Computed values

Formula	System	Method	Remark	Result
substrate-free ZrO2 film with a thickness of 2 cation layers, cut parallel to the (001) plane of the polar Pca21 crystal	polar axis along c, clean surfaces, labeled by the as-cut polarization	r2SCAN+rVV10	not checked against measurements; the film left that phase as it relaxed, and what it became depends on the search	d_1,2 (cation layers numbered from the P+ surface) 2.761 Å
a free-standing (110) film of 8 cation layers cut from monoclinic (P21/c) HfO2	with 1 H2O taken up on each face per 38 Å² cell	r2SCAN+rVV10	not checked against measurements	interlayer spacing between cation layers 1 and 2 (numbered from the surface, averaged over both faces) 1.337 Å; interlayer spacing between cation layers 2 and 3 (numbered from the surface, averaged over both faces) 2.200 Å; interlayer spacing between cation layers 3 and 4 (numbered from the surface, averaged over both faces) 1.458 Å; interlayer spacing between cation layers 4 and 5 (numbered from the surface, averaged over both faces) 2.143 Å